Within HSE06, Zn2Pt2Si (P-3m1) (keeping the Pt2Zn2Ge lattice) is found to have a density of states N(E) averaged over approximately EF ± 0.2 eV of 0.281 states/eV per atom.
Cu4BP (P4/mmm) (keeping the Ni4BP lattice) was studied in HSE06, where its density of states N(E) averaged over approximately EF ± 0.2 eV equals 0.304 states/eV per atom.